Computed values

| crystal | space group | case | functional | remark | result | experimental value |
|---|---|---|---|---|---|---|
| Ru7IrO16 | Immm | at 300 K | r²SCAN | - | κ_lat 48 W/(m K); isotope-pure lattice thermal conductivity (LTC) 51 W/(m K); κ_lat (grain size 100 nm) 19 W/(m K); lattice contribution to the thermal diffusivity 17 mm²/s; isochoric heat capacity per unit volume 2.83 MJ/(m³ K); anharmonic phonon linewidth as a percentage of phonon frequency (weighted by heat capacity) 0.42 | - |
| HgZnTe2 | Cm | at 300 K | r2SCAN+rVV10 | - | a-axis lattice thermal conductivity 0.82 W/(m K); lattice contribution to the b-axis thermal conductivity 1.3 W/(m K); κph ∥ c 0.91 W/(m K) | - |
| majindeite (Mg2Mo3O8) | - | at 600 K | r2SCAN+U | - | a-axis lattice thermal conductivity 10 W/(m K); lattice contribution to the b-axis thermal conductivity 10 W/(m K); κph ∥ c 5.4 W/(m K) | - |
| CaMg2WN4 | Pmn21 | at 300 K | r²SCAN | - | κ_lat 17 W/(m K); isotope-pure lattice thermal conductivity (LTC) 18 W/(m K); κ_lat (grain size 100 nm) 8.3 W/(m K); lattice contribution to the thermal diffusivity 8.0 mm²/s; isochoric heat capacity per unit volume 2.15 MJ/(m³ K); anharmonic phonon linewidth as a percentage of phonon frequency (weighted by heat capacity) 0.98 | - |
| Ca2BiSbO6 | R3 | at 300 K | r²SCAN | - | κ_lat 3.5 W/(m K); isotope-pure lattice thermal conductivity (LTC) 3.5 W/(m K); κ_lat (grain size 100 nm) 2.4 W/(m K); lattice contribution to the thermal diffusivity 1.5 mm²/s; isochoric heat capacity per unit volume 2.37 MJ/(m³ K); anharmonic phonon linewidth as a percentage of phonon frequency (weighted by heat capacity) 2.8 | - |
| Sc3SnS6 | R-3 | at 600 K | r²SCAN | - | κ_lat 1.9 W/(m K); isotope-pure lattice thermal conductivity (LTC) 1.9 W/(m K); κ_lat (grain size 100 nm) 1.5 W/(m K); lattice contribution to the thermal diffusivity 1.1 mm²/s; isochoric heat capacity per unit volume 1.81 MJ/(m³ K); anharmonic phonon linewidth as a percentage of phonon frequency (weighted by heat capacity) 3.9 | - |
| Cr2ReO6 | P42/mnm | at 600 K | r2SCAN+U | - | κ_lat 16 W/(m K); isotope-pure lattice thermal conductivity (LTC) 16 W/(m K); κ_lat (grain size 100 nm) 9.1 W/(m K); lattice contribution to the thermal diffusivity 4.4 mm²/s; isochoric heat capacity per unit volume 3.66 MJ/(m³ K); anharmonic phonon linewidth as a percentage of phonon frequency (weighted by heat capacity) 1.5 | - |
| BaLaBS4 | P21/m | at 300 K | r²SCAN | - | κ_lat 0.95 W/(m K); isotope-pure lattice thermal conductivity (LTC) 0.96 W/(m K); κ_lat (grain size 100 nm) 0.76 W/(m K); lattice contribution to the thermal diffusivity 0.61 mm²/s; isochoric heat capacity per unit volume 1.55 MJ/(m³ K); anharmonic phonon linewidth as a percentage of phonon frequency (weighted by heat capacity) 4.7 | - |
| CrOSe | C2/m | at 600 K | r²SCAN | - | a-axis lattice thermal conductivity 7.3 W/(m K); lattice contribution to the b-axis thermal conductivity 9.1 W/(m K); κph ∥ c 10 W/(m K) | - |
| La2SiO4(CO3) | P-1 | at 600 K | r²SCAN | - | a-axis lattice thermal conductivity 1.5 W/(m K); lattice contribution to the b-axis thermal conductivity 1.4 W/(m K); κph ∥ c 1.3 W/(m K) | - |
| jeppeite (K2Ti6O13) | - | at 300 K | r²SCAN | - | κ_lat 4.2 W/(m K); isotope-pure lattice thermal conductivity (LTC) 4.2 W/(m K); κ_lat (grain size 100 nm) 3.3 W/(m K); lattice contribution to the thermal diffusivity 1.7 mm²/s; isochoric heat capacity per unit volume 2.47 MJ/(m³ K); anharmonic phonon linewidth as a percentage of phonon frequency (weighted by heat capacity) 2.9 | thermal conductivity = 3.52 W/(m K) (ceramic, 300 K, 2.2% porosity) |
| Ca5Ga6O14 | Cmc21 | at 300 K | r²SCAN | - | a-axis lattice thermal conductivity 2.0 W/(m K); lattice contribution to the b-axis thermal conductivity 2.1 W/(m K); κph ∥ c 2.6 W/(m K) | - |
| monoclinic GdNbO4 | - | at 600 K | r²SCAN | - | κ_lat 2.5 W/(m K); isotope-pure lattice thermal conductivity (LTC) 2.5 W/(m K); κ_lat (grain size 100 nm) 2.2 W/(m K); lattice contribution to the thermal diffusivity 0.84 mm²/s; isochoric heat capacity per unit volume 3.02 MJ/(m³ K); anharmonic phonon linewidth as a percentage of phonon frequency (weighted by heat capacity) 5.2 | - |
| BaTe | Pm-3m | at 300 K | r2SCAN+rVV10 | - | κ_lat 1.9 W/(m K); isotope-pure lattice thermal conductivity (LTC) 1.9 W/(m K); κ_lat (grain size 100 nm) 1.5 W/(m K); lattice contribution to the thermal diffusivity 1.7 mm²/s; isochoric heat capacity per unit volume 1.10 MJ/(m³ K); anharmonic phonon linewidth as a percentage of phonon frequency (weighted by heat capacity) 5.7 | - |
| V4Fe2Si5 | Ibam | at 600 K | r²SCAN | metallic, and in good metals electrons carry most of the heat; the lattice part leaves out scattering by electrons, so may be too high | a-axis lattice thermal conductivity 4.0 W/(m K); lattice contribution to the b-axis thermal conductivity 4.3 W/(m K); κph ∥ c 6.0 W/(m K) | - |
| BaNi2(PO4)2 | R-3 | at 600 K | r2SCAN+U | - | κ_lat 2.6 W/(m K); isotope-pure lattice thermal conductivity (LTC) 2.6 W/(m K); κ_lat (grain size 100 nm) 2.3 W/(m K); lattice contribution to the thermal diffusivity 0.87 mm²/s; isochoric heat capacity per unit volume 3.03 MJ/(m³ K); anharmonic phonon linewidth as a percentage of phonon frequency (weighted by heat capacity) 3.6 | - |